When neutral Sn on the Ge site (site 3 of 3) in ordered Sn<sub>0.0625</sub>Ge<sub>0.1875</sub>Si<sub>0.75</sub> (space group Cm) (48-atom cell, chemical potentials of the pure elements) is calculated with BEEF-vdW (remark: doubtful: it includes the strain energy of another functional's geometry), the defect formation enthalpy ΔH<sub>f</sub> is 0.67 eV.